Computed values

formula & space group & case & method & result \\
\hline
TiNbO4 & No. 119 & +3.6% biaxial strain in the (001) plane, other dimensions held & DFT (PBE) & nearest-neighbor distance averaged over all atoms 2.024 angstrom; minimum distance from O to its nearest neighbors 2.007 angstrom; longest O–neighbour distance in the first coordination sphere 2.081 angstrom \\
FeBiBr & No. 31 & on the lattice of FeBiI & DFT (PBEsol) & nearest-neighbor distance averaged over all atoms 2.599 angstrom; avg. NN distance at the Br site (3 neighbors) 2.579 angstrom \\
SrCa2Pd3O6 & No. 10 & on the lattice of SrCa2Cu3O6 & DFT (PBE) & nearest-neighbor distance averaged over all atoms 2.096 angstrom; avg. NN distance at the Pd site (4 neighbors) 1.953 angstrom \\
PdPtSi2 & No. 11 & on the lattice of PdNiSi2 & DFT (PBE) & nearest-neighbor distance averaged over all atoms 2.393 angstrom; avg. NN distance at the Pt site (10 neighbors) 2.600 angstrom \\